Simulation summary

We ran PBE on the (001) surface of PdAu2 (I4/mmm) (12.1 Å film) and found that its average nearest-neighbour interatomic distance is 2.829 Å, its distance between the top and bottom atomic planes of the slab is 9.755 Å and its minimum nearest-neighbour distance is 2.825 Å.